Calculated properties

[WO2(C2H4NO2)(C2H5NO2)(OH)] in aqueous solution (distorted octahedral, singlet, ligand bound by 1 amine N and 2 carboxyl O, protonated at amine N; ligand, in any protonation state: glycinate) was studied in ωB97M-V/SMD//B3LYP-D4 with no outer waters, where its W partial atomic charge (IAO) equals 2.03 e, its C2H4NO2 ligand charge (IAO) equals -0.41 e, its C2H5NO2 ligand charge (IAO) equals 0.24 e, its IAO fragment charge of the hydroxido ligand equals -0.41 e, its average oxo ligand charge (IAO) equals -0.73 e and its q_IAO(most positive H) equals 0.411 e.
[WO2(H3SiO4)(OH)(H2O)2] in aqueous solution (distorted octahedral, singlet, ligand bound by 1 O, protonated at O ×3; ligand, in any protonation state: silicate) was studied in ωB97M-V/SMD//B3LYP-D4 with no outer waters, where its W partial atomic charge (IAO) equals 2.06 e, its H3SiO4 ligand charge (IAO) equals -0.46 e, its average oxo ligand charge (IAO) equals -0.72 e, its IAO fragment charge of the hydroxido ligand equals -0.42 e, its mean net charge per inner-sphere water molecule in the intrinsic atomic orbital basis equals 0.13 e and its q_IAO(most positive H) equals 0.438 e.
Within ωB97M-V/SMD//B3LYP-D4 with no outer waters, the WF7(OH)²⁻ ion in water solution (dodecahedral ligand environment, total spin 0) is found to have a W partial atomic charge (IAO) of 2.48 e, an average F ligand charge (IAO) of -0.58 e, an IAO fragment charge of the hydroxido ligand of -0.39 e and a q_IAO(most positive H) of 0.397 e.
Within ωB97M-V/SMD//B3LYP-D4 with no outer waters, the WO3(O2)²⁻ ion in water solution (roughly trigonal bipyramidal, singlet, ligand bound by 2 O; ligand, in any protonation state: peroxide) is found to have a W partial atomic charge (IAO) of 2.02 e, an O2 ligand charge (IAO) of -1.19 e and an average oxo ligand charge (IAO) of -0.94 e.
[WO(HO2)(H2O2)(O2)(OH)] in aqueous solution (roughly pentagonal bipyramidal, singlet, ligand bound by 3 O and 2 OH, protonated at O and coordinated O ×2; ligand, in any protonation state: peroxide) was studied in ωB97M-V/SMD//B3LYP-D4 with no outer waters, where its W partial atomic charge (IAO) equals 2.09 e, its H2O2 ligand charge (IAO) equals 0.15 e, its HO2 ligand charge (IAO) equals -0.36 e, its O2 ligand charge (IAO) equals -0.88 e, its partial charge of the oxo oxygen in the intrinsic atomic orbital basis equals -0.60 e and its IAO fragment charge of the hydroxido ligand equals -0.39 e.
[WF7]⁻ dissolved in water (capped octahedral, singlet) was studied in ωB97M-V/SMD//B3LYP-D4 with no outer waters, where its W partial atomic charge (IAO) equals 2.56 e and its average F ligand charge (IAO) equals -0.51 e.
Within ωB97M-V/SMD//B3LYP-D4 with no outer waters, [WO2(C3H3O4)2(H2O)] in aqueous solution (distorted octahedral, singlet, ligand bound by 3 carboxyl O, protonated at carboxyl O ×2; ligand, in any protonation state: malonate) is found to have a W partial atomic charge (IAO) of 2.05 e, a mean intrinsic atomic orbital charge per malonate ligand of -0.43 e, an average oxo ligand charge (IAO) of -0.66 e, an OH2 ligand group charge from intrinsic atomic orbital analysis of 0.13 e and a q_IAO(most positive H) of 0.437 e.
Within ωB97M-V/SMD//B3LYP-D4 with no outer waters, aqueous [WO(O2)2(OH)2]²⁻ (distorted pentagonal bipyramidal, singlet, ligand bound by 4 O; ligand, in any protonation state: peroxide) is found to have a W partial atomic charge (IAO) of 2.05 e, a mean IAO partial charge per coordinated O2 of -1.05 e, a ⟨q_IAO⟩ of the OH ligands of -0.60 e, a partial charge of the oxo oxygen in the intrinsic atomic orbital basis of -0.76 e and a q_IAO(most positive H) of 0.383 e.